Calculated properties

| formula | space group | system | method | HR factor of the defect | room-temperature linewidth of the acceptor emission band [eV] |
|---|---|---|---|---|---|
| chalcopyrite MgGeP2 | - | substitutional Si impurity at the P site (Si_{P}) | the study of a defect (r2SCAN, along one configuration coordinate) | 6.8 | 0.27 |
| β-PbO | Pbcm | Tl on Pb's site | the study of a defect (r2SCAN+rVV10, along one configuration coordinate) | 21.0 | 0.525 |
| Cd2SnSiP4 | I-4 | Na on Cd's site | the study of a defect (r2SCAN, along one configuration coordinate) | 11.7 | 0.33 |
| ZnInAsSe | R3m, #160 | substitutional Ge impurity at the As site (Ge_{As}) | the study of a defect (r2SCAN+rVV10, along one configuration coordinate) | 6.6 | 0.21 |